Calculated properties

When Hf₄Ta₂CN₅ (P-3m1, #164) is calculated with DFT (PBE), the density of states within about 0.4 eV of the Fermi level is 0.236 states/eV per atom.

When ZrCo₆Ge₆ (P6/mmm, #191) (+3% biaxial strain in the (0001) plane) is calculated with DFT-LDA, the density of states within about 0.4 eV of the Fermi level is 0.825 states/eV per atom.